Computed values

MoP (P-6m2), dissolved Pt, rich limits set by the pure elements or spontaneous vacancies, ignoring other compounds
functional: r²SCAN
remark: not checked against measurements
equilibrium E_a for interstitial diffusion from the ground-state site, Mo-rich: 5.79 eV
equilibrium E_a for interstitial diffusion from the ground-state site, P-rich: 6.77 eV

gas-phase ligand-exchange reaction GaF₃ + GeH₄ → GaHF₂ + GeH₃F
functional: transition-state theory with Eckart tunneling on r²SCAN-D4//ωB97X-D3(BJ)
remark: not checked against measurements
log10 k_HPL at 100 °C (k in cm³/molecule/s): -15.4
log10 k_HPL at 200 °C (k in cm³/molecule/s): -14.8
log10 k_HPL at 300 °C (k in cm³/molecule/s): -14.4
log10 k_HPL at 400 °C (k in cm³/molecule/s): -14.1

a-In–Ga–Zn–O with cation ratio In:Ga:Zn = 10:1:1, O atom (bonded to 3 In and 1 Zn; 3.51 Å from the defect) at an O vacancy with one H 3.1 Å away (charge -1; as H on metal; the missing O was bonded to 4 In; the metals nearest to the vacant site are In at 1.7 Å, In at 1.9 Å, In at 2.2 Å, In at 3.1 Å and In at 3.7 Å)
functional: r²SCAN
remark: such values missed their lab check; a learned potential made the glass; it may ionize in a larger cell; metals trap two of the electrons, and in HSE06 such forms are almost never as stable as charge +1
¹⁷O quadrupolar coupling constant C_Q: 3.35 MHz
electric-field-gradient (EFG) asymmetry η: 0.69

gaseous ScCp2Br⁻, doublet, anion of: bromobis(cyclopentadienyl)scandium
functional: ωB97X-D3(BJ)
Hirshfeld charge on Sc: 0.22 e
charge on each cyclopentadienyl moiety by Hirshfeld partitioning: -0.40 e
Hirshfeld charge on Br: -0.42 e
Hirshfeld spin on Sc: 0.74
Hirshfeld spin population on each cyclopentadienyl ligand: 0.12
Hirshfeld spin on Br: 0.01

ordinary Si-Si bond with 2 additional fluorine atoms close to the interface between SiO₂ and Si₀.₇₅Ge₀.₂₅(001) coherently strained to Si, 1.5 angstroms inside the Si₀.₇₅Ge₀.₂₅ from interface 1
functional: HSE
remark: one site in one model
total spin magnetisation in charge state +1: 1 μ_B
max. Hirshfeld spin per atom (Ge, q = +1): 0.50 μ_B

non-crystalline In₂O₃, O atom (bonded to 3 In; 3.08 Å from the defect) at an O vacancy holding one H (charge +1; as H on metal; the missing O was bonded to 4 In; nearest metals In at 2.3 Å, In at 2.4 Å, In at 2.5 Å, In at 2.6 Å and In at 3.5 Å)
functional: r²SCAN
remark: such values missed their lab check; a learned potential made the glass
¹⁷O quadrupolar coupling constant C_Q: 5.66 MHz
electric-field-gradient (EFG) asymmetry η: 0.49

near-interface Ga dangling bond (three N neighbours) with an extra S, SiO₂ on polar-face GaN, Ga-face GaN(0001)/SiO₂, interface no. 1, 0.7 Å on the GaN side
functional: TASK
remark: one site in one model; a lower structure may be missing; the passivant also bonds to other atoms; the same calculation in HSE06 missed its lab check
defect transition level (+1/-1) above E_V of GaN: 1.22 eV

homogeneous gas-phase protolytic reaction between Ta(CH₃O)₃(OH)₂ and H₂O producing Ta(CH₃O)₂(OH)₃ and CH₃OH
functional: PW6B95-D3(BJ)//ωB97X-D3(BJ)
remark: the same calculation in ωB97M-V missed its lab check on transition metals' reaction enthalpies
reaction enthalpy ΔH_r (298 K): 9.0 kJ mol⁻¹

Ti adatom on Si/Ti-terminated C54 TiSi2(100), ideally cut surface, a the shortest and c the longest lattice parameter
functional: r²SCAN
remark: this method missed its lab check on pure metals' adatoms; a lower path may exist; may depend on the cell's size; uses lower magnetic states in which it wasn't relaxed; this ideal face wouldn't be stable in equilibrium; the path runs obliquely to this direction
energy barrier to migration at right angles to [0-11]: 2.07 eV
migration barrier across [0-11] relative to the lowest metastable state on the path: 0.71 eV

reaction Ir(Cp)* → Ir* + (Cp)* on Ir(111) precovered with 3.9 N per nm², cell cross-section 1.03 nm^2
functional: harmonic transition-state theory on optB88-vdW//rev-vdW-DF2
remark: the same calculation in rev-vdW-DF2 missed its lab check on clean surfaces' barriers; DFT didn't follow the whole path
log10(k_1/s⁻¹), forward step, T = 200 °C: -5.6
log10(k_1/s⁻¹), forward step, T = 300 °C: -2.6
log10(k_1/s⁻¹), forward step, T = 400 °C: -0.5
log10 of the backward rate constant in site⁻¹ s⁻¹ at 300 °C and unit coverages: 9.3

zinc-blende GaAs (F-43m), B on Ga's site next to a vacancy of As, net spin 1 μB at charge 0 and 0 μB at charge -1, in a metastable form at charge 0
functional: DD-r²SCAN
remark: the same atoms are lower as another defect; a lower electronic state was found; the pair isn't bound at some charges; such values missed their lab check
vertical defect-to-conduction-band transition energy, initial charge -1: 0.81 eV
vertical PL energy, valence band hole captured by the defect at q = -1: 0.54 eV

polar orthorhombic (Pca21) HfO2 with Tb on 12.5% of the cation sites and compensating vacancies on 3.12% of the O sites, stress-free, one quasi-random Hf28Tb4O62 cell, uniform polarization reversal through the tetragonal structure
functional: HSE06 on r²SCAN+rVV10 geometries
remark: 4f levels left out
computed bandgap energy (at the transition state): 5.6 eV